Simulation summary

With r²SCAN+rVV10, we obtain for the band of the antisymmetric deformation of CH3 bonded to Sn (6 modes per cell) at the reacting site before the step O-SnMe3* + H2O → O-SnMe2(OH)* + CH4 (earlier: SnMe4 binds at O-H and loses Me as CH4) on amorphous InGaZnO4 with 6.9 OH/nm² (1.2 nm² cell) (remark: not checked against measurements; one small patch, and a learned potential made the glass) an infrared intensity (per cell, field normal to the surface) of 5.7 km/mol.